First-principles data

Formula; Method; Remark; Result
Pr₂O₂Te(103) (I4/mmm)/InP(110) (F4̄3m) stack; r²SCAN+rVV10; -; "work of separation 0.695 J/m²; shortest distance across 2.20 Å; interface dipole -0.875 eV"
P4132 Ta3Al2C(100) on P2/c InNbO4(010); r²SCAN+rVV10; this method failed a lab check: work of separation; work of separation 2.47 J/m²